At the r2SCAN meta-GGA level, CeFeRhSi2 (I-4m2) shows a maximum ρλ over the transport axes of 33.1 ×10⁻¹⁶ Ω m². At the r2SCAN meta-GGA level, ScNi2RhB (P4/mmm) shows a number of electrons in occupied 3d states per Sc atom of 1.7, an occupied Sc 3d band centre relative to E<sub>F</sub> of -3.11 eV, a number of electrons in occupied 3d states per Ni atom of 8.8, an occupied Ni 3d band centre relative to E<sub>F</sub> of -2.46 eV, a number of electrons in occupied 4d states per Rh atom of 8.3 and an occupied Rh 4d band centre relative to E<sub>F</sub> of -3.62 eV. According to r2SCAN meta-GGA, V<sub>3</sub>Ti<sub>3</sub>Sb<sub>2</sub> (R32) has a volume per atom of 16.4 A^3/atom. At the r2SCAN meta-GGA level, CoRh2Ir2 (Immm) shows a PDOS(E<sub>F</sub>) of cobalt 3d orbitals per eV per atom of Co of 1.09, a PDOS(E<sub>F</sub>) of rhodium 4d orbitals per eV per atom of Rh of 1.03 and a PDOS(E<sub>F</sub>) of iridium 5d orbitals per eV per atom of Ir of 1.05. At the HSE06 hybrid DFT level, Ru<sub>3</sub>W (P6<sub>3</sub>/mmc) shows a calculated electronic band gap of 0.00 eV. At the r2SCAN meta-GGA level, Zr<sub>2</sub>AsTe (P6<sub>3</sub>/mmc) shows an intensity reflection coefficient at 450 nm of 38 %, an intensity reflection coefficient at 550 nm of 39 %, an intensity reflection coefficient at 633 nm of 45 % and an intensity reflection coefficient at 650 nm of 45 %. At the r2SCAN meta-GGA level, molybdenum tetraphosphide (MoP<sub>4</sub>) (C2/c) shows an electronic DOS at the Fermi energy of 0.058 per eV per atom. At the r2SCAN+rVV10 level, KN<sub>2</sub>SO<sub>2</sub>F<sub>5</sub> (P2<sub>1</sub>/m) shows an E_above_hull of 296 meV/atom, a cohesion energy of 3.46 eV atom⁻¹ and a crystallographic density D<sub>x</sub> of 2.70 g/cc.